Pt5Ni7 in P2 by DFT (PBEsol) => shortest distance from Pt to another atom 2.495 Å